{"formula": "non-polar orthorhombic (Pbcn) HfO2 with Y on 6.25% of the cation sites and Nb on 6.25% of the cation sites", "case": "stress-free, one quasi-random Hf28Y2Nb2O64 cell", "xc": "r2SCAN meta-GGA", "remark": "not checked against measurements", "shortest cell edge in the pseudocubic setting [Å]": 4.922, "length of the middle pseudocubic axis [Å]": 5.228, "max(apc, bpc, cpc) [Å]": 5.747}
{"formula": "wurtzite AlN co-doped with Ca (16.7% of cation sites) and Zr (16.7% of cation sites)", "case": "(0001) film, 0% biaxial strain, one Al32Ca8Zr8N48 SQS", "xc": "DFT-LDA", "remark": "not checked against measurements", "vL along c at constant D [km/s]": 8.02}
{"formula": "gas-phase dissociative electron attachment e⁻ + SiF2(NHMe) → SiF2 + NHMe⁻", "xc": "CCSD(T)//ωB97X-D3(BJ)", "remark": "not checked against measurements", "thermochemical threshold at 0 K [eV]": 1.84}
{"formula": "Ga1 In1 O4 Zn1", "sg": "P2/m", "case": "sulfur in an interstitial position, ordered cation arrangement, most stable configuration along its hopping path", "xc": "DFT (PBEsol)", "remark": "a rival form or path lies close; not checked against measurements", "lowest eigenvalue of the elastic dipole tensor in charge state 0 (positive for lattice expansion) [eV]": 16.9, "intermediate principal elastic dipole component, charge 0 (sign convention: positive = expansive) [eV]": 18.2, "largest principal value of the elastic dipole tensor in charge state 0 (positive for lattice expansion) [eV]": 31.7}
{"formula": "gaseous GeF4", "case": "name: germanium tetrafluoride", "xc": "B2GP-PLYP-D3(BJ)//ωB97X-D3(BJ)", "vertical ionisation energy (VIE) [eV]": 15.72}
{"formula": "NiCl2(10-14)", "case": "reaction Ni(PEt3)* + PEt3(g) → Ni(PEt3)2* at a top Ni atom (originally bonded to 5 Cl), 1.44 nm² cell", "xc": "r2SCAN+rVV10", "remark": "not checked against measurements; another spin state is close in energy", "reaction energy of the ligand's uptake [eV]": -0.22}
{"formula": "formation of Mo(NH2O)(OH)Br2 from MoO2Br2 and NH3 via gas-phase addition", "xc": "transition-state theory with Eckart tunneling on ωB97M-V//ωB97X-D3(BJ)", "remark": "not checked against measurements; part of the path wasn't followed, so the barrier may be higher; needs a change of spin, so may be far slower; may be far slower at low pressure", "log10 of the high-pressure rate constant k∞ (cm³ molecule⁻¹ s⁻¹) on the triplet potential energy surface at T = 100 °C": -50.9, "log10 of the high-pressure rate constant k∞ (cm³ molecule⁻¹ s⁻¹) on the triplet potential energy surface at T = 200 °C": -43.0, "log10 of the high-pressure rate constant k∞ (cm³ molecule⁻¹ s⁻¹) on the triplet potential energy surface at T = 300 °C": -37.8, "log10 of the high-pressure rate constant k∞ (cm³ molecule⁻¹ s⁻¹) on the triplet potential energy surface at T = 400 °C": -34.2}
{"formula": "gas-phase dissociative electron attachment e⁻ + SiCpMe3 → SiCpMe2⁻ + CH3", "xc": "PBE0-D3(BJ)//ωB97X-D3(BJ)", "remark": "not checked against measurements", "thermochemical threshold at 0 K [eV]": 2.63}
{"formula": "reaction Al(CH3)(Cp)* → Al(CH3)* + (Cp)* on Al-terminated θ-CuAl2(001)", "xc": "optB88-vdW//rev-vdW-DF2", "remark": "the same calculation in rev-vdW-DF2 missed its lab check; a bond is so stretched that an adsorbate may be little more than its pieces", "intrinsic activation energy of the surface step, from the adsorbed reactant [eV]": 0.00}
{"formula": "Si46N32C26H28 model of a-SiCN:H at 21 at% H", "case": "reaction Si-C + HF → Si-F + H-C of one molecule with one Si-C bond, one bond selected for low E_product, r = 1.91 Å, θ(Si–C–X) = 84°/114°/122°, nearest neighbors of attacked Si: 2 N and 2 C, of leaving C: 1 H and 3 Si", "xc": "PBE0-D3(BJ) on r2SCAN+rVV10 geometries", "remark": "barely checked against measurements; the glass is a bond-switching model; this glass's gap and easiest reactions may be those of defects; probably about 0.2 eV too low, to judge by coupled cluster on molecules", "ΔE‡ (relative to the separated gas molecule and glass) [eV]": 0.82, "activation energy Ea from the lowest-energy pre-reaction state at the bond [eV]": 1.40}
{"formula": "interstitial O in non-crystalline In-Ga oxide of metal ratio In:Ga = 1:1", "case": "at a site where it rests at charge 0 as a peroxide ion, with O bonded to In at 2.17 Å, In at 2.19 Å, and O bonded to Ga at 1.96 Å, Ga at 2.20 Å, In at 2.29 Å", "xc": "r2SCAN meta-GGA", "remark": "a learned potential made the glass; not checked against measurements, and a related check on crystals missed; a single hole may be bound too weakly; one site in one model", "acceptor level (−/0) below Ec [eV]": 0.54, "double acceptor level (2−/−) below Ec [eV]": 1.19, "acceptor ionization energy (−/0) [eV]": 1.26, "double acceptor level (2−/−) above Ev [eV]": 0.61}
{"formula": "HCl on Al-terminated gamma-TiAl(110)", "xc": "detailed balance with unit sticking on r2SCAN+rVV10//rev-vdW-DF2", "remark": "the same calculation in rev-vdW-DF2 missed its lab check on binding energies; the slab's lower magnetic state isn't used", "log10 k_des(200 °C) in s⁻¹": 11.6, "log10 k_des(300 °C) in s⁻¹": 12.0, "log10 k_des(400 °C) in s⁻¹": 12.2}
{"formula": "Mo(110) (clean surface)", "case": "reaction [CH3S]* + MoCl5 → Cl* + [CH3S]MoCl4 at a full inhibitor layer of methanethiol (bound by MeSH → CH3S* + ½ H2; 7.8 per nm²), supercell area of 1.54 nm²", "xc": "r2SCAN+rVV10", "remark": "not checked against measurements; from a constrained structure, not a true saddle", "TS energy relative to separated reactants [eV]": -0.91}
{"formula": "B1 Rh1", "sg": "P63/mmc", "case": "after r2SCAN structural relaxation", "xc": "LAK + Boltzmann transport with a constant mean free path", "remark": "the same calculation in r2SCAN missed its lab check", "apparent carrier conc. n_Hall at 295 K (from magnitude of avg. RH) [×10²² cm⁻³]": 5.46, "Hall-effect mobility at 295 K per nm of carrier mean free path [cm²/(V s)]": 0.612}
{"formula": "Ni/Cu(111) (single adatom)", "xc": "r2SCAN+rVV10", "remark": "this method missed its lab check on metal adatoms", "adsorption energy referenced to the isolated gas-phase atom (negative if bound) [eV]": -3.138}
{"formula": "gas-phase dissociative electron attachment e⁻ + AlMe2(NSi2H6) → AlMe(NSi2H6) + CH3⁻", "xc": "r2SCAN-D4//ωB97X-D3(BJ)", "remark": "not checked against measurements", "thermochemical threshold at 0 K [eV]": 3.40}